Computed values

PBEsol predicts that Cl diffusion along the Σ7 (321)[-111] symmetric tilt grain boundary in bcc Mo (remark: the same calculation in r2SCAN missed its lab check) has an Em of the substitutional Cl–Mo vacancy pair along [-111] of 2.20 eV, an Em of the substitutional Cl–Mo vacancy pair along [1-45] of 2.46 eV, a Cl interstitial/interstitialcy migration energy, [-111] direction of 0.63 eV and a Cl interstitial/interstitialcy migration energy, [1-45] direction of 3.12 eV.